Computed values

* Hf2Si (dihafnium silicide) (space group I4/mcm), C incorporated on the Si sublattice: LAK + defect scattering theory (remark: not checked against measurements) direction-averaged residual resistivity per atomic percent in the dilute limit 7.07 μΩ cm per at.%